* KLaHf2O6 (space group P4/mmm): PW91 (remark: doubtful) orientationally averaged effective hole mass (harmonic average) 1.624 m_0
* W2TeO9 (space group Cmmm): WC orientationally averaged effective hole mass (harmonic average) 1.769 m_0
* TlAlH4 (space group I4/mcm), +4.5% biaxial strain parallel to (001), zero out-of-plane strain: GLLB-SC orientationally averaged effective hole mass (harmonic average) 0.522 m_0
* ScInN2 (space group R-3m): PBE orientationally averaged effective hole mass (harmonic average) 0.420 m_0, Voigt–Reuss–Hill shear modulus 100.4 GPa, Young's modulus (Voigt–Reuss–Hill average) 253.9 GPa, C11 355.8 GPa, C12 103.6 GPa
* ordered In1.5Al0.5O3 (space group Cm): PBE (remark: doubtful) orientationally averaged effective hole mass (harmonic average) 1.998 m_0
* Al6P5N (space group P31m): LAK orientationally averaged effective hole mass (harmonic average) 0.479 m_0
* H2Sb2HfO6 (space group P-3m1): PBE orientationally averaged effective hole mass (harmonic average) 2.168 m_0
* InGa2AlSe6 (space group Cm): PBE orientationally averaged effective hole mass (harmonic average) 0.816 m_0